## diamond cubic Si in Fd-3m, C on Si's site next to N on Si's site, charge 0, C3v symmetry
RPBE at r2SCAN's lattice results
mean distance from N to 3 Si neighbours (for the defect's N, 64-site cell, one k-point): 1.853 Å
mean distance from C to 3 Si neighbours (for the defect's C, 64-site cell, one k-point): 1.900 Å